Task: estimate the r2SCAN result for the (010) surface of BaTeI (No. 71) (13.0 Å thick).
Answer: ionization potential 5.00 eV

Task: estimate the r2SCAN+rVV10 result for the (010) surface of CaMnF6 (No. 12) (8.6 Å thick).
Answer: ionization potential 7.84 eV